DFT results

- SbSeI (space group Pnma): r²SCAN+rVV10 constant-volume specific heat capacity at 298 K 0.222 kJ/(kg K)
- CsK2Sc(PO4)2 (space group P-3m1): r²SCAN constant-volume specific heat capacity at 298 K 0.565 kJ/(kg K)
- AgZn2GaO4 (space group I-42m): r²SCAN constant-volume specific heat capacity at 298 K 0.431 kJ/(kg K)
- CuZrF6·4H2O (space group P2_1/c): r²SCAN+rVV10 constant-volume specific heat capacity at 298 K 0.886 kJ/(kg K)
- KNbO(P2O7) (space group P2_1/c): r²SCAN constant-volume specific heat capacity at 298 K 0.623 kJ/(kg K)
- CuAlO(AsO4) (space group P2_1/c): r²SCAN constant-volume specific heat capacity at 298 K 0.565 kJ/(kg K)
- Al2TeS2 (space group I4_1md): r²SCAN+rVV10 constant-volume specific heat capacity at 298 K 0.437 kJ/(kg K)
- RbGd2CuS4 (space group Cmcm): r²SCAN constant-volume specific heat capacity at 298 K 0.316 kJ/(kg K)
- NiPS3 (space group C2/m): r²SCAN+rVV10 constant-volume specific heat capacity at 298 K 0.570 kJ/(kg K)
- Ba2Zn(BO3)2 (space group R-3m): r²SCAN constant-volume specific heat capacity at 298 K 0.422 kJ/(kg K)
- KMoSbO5 (space group P2_1/c): r²SCAN constant-volume specific heat capacity at 298 K 0.464 kJ/(kg K)
- GeSbP (space group Pm): r²SCAN+rVV10 constant-volume specific heat capacity at 298 K 0.304 kJ/(kg K)
- monoclinic FeAsO4 (space group P2_1/c): r²SCAN+U constant-volume specific heat capacity at 298 K 0.553 kJ/(kg K)
- SrCl2·2H2O (space group C2/c): r²SCAN+rVV10 constant-volume specific heat capacity at 298 K 0.732 kJ/(kg K)
- Li2ThP2 (space group P-3m1): r²SCAN constant-volume specific heat capacity at 298 K 0.357 kJ/(kg K)
- B1 InN: r²SCAN constant-volume specific heat capacity at 298 K 0.325 kJ/(kg K)
- La13Gd3O24 (space group C2): r²SCAN constant-volume specific heat capacity at 298 K 0.323 kJ/(kg K)
- Mg5MnSe6 (space group C2/m): r²SCAN constant-volume specific heat capacity at 298 K 0.436 kJ/(kg K)
- Ag2InBS4 (space group I-4): r²SCAN constant-volume specific heat capacity at 298 K 0.368 kJ/(kg K)
- Na4OBr2 (space group I4/mmm): r²SCAN constant-volume specific heat capacity at 298 K 0.606 kJ/(kg K)
- ErCl3 (space group C2/m): r²SCAN+rVV10 constant-volume specific heat capacity at 298 K 0.343 kJ/(kg K)
- Na2PdO3 (space group C2/m): r²SCAN constant-volume specific heat capacity at 298 K 0.587 kJ/(kg K)
- CsAcMo2O8 (space group P-3m1): r²SCAN constant-volume specific heat capacity at 298 K 0.344 kJ/(kg K)
- Al2TiBr8 (space group C2/c): r²SCAN+U+rVV10 constant-volume specific heat capacity at 298 K 0.345 kJ/(kg K)